AuCuK2Cl6 (No. 12) | HSEsol | magnetization M 0.00 μB/atom
Zn4Na11As3 (No. 187) | DFT (PBE) | magnetization M 0.00 μB/atom
AgBaBr3 (No. 62) | HSEsol | magnetization M 0.00 μB/atom
ZrIn2F6 (No. 164) | DFT (PBE) | magnetization M 0.00 μB/atom
lanarkite-type MoPb2O5 | r2SCAN+U | magnetization M 0.00 μB/atom
Eu2HgO4 (C2/m) | DFT (r2SCAN) | magnetization M 1.71 μB/atom
ZnGeTeO6 (No. 102) | DFT (r2SCAN) | magnetization M 0.00 μB/atom
RhAuRb2Br6 (No. 225) | HSEsol | magnetization M 0.00 μB/atom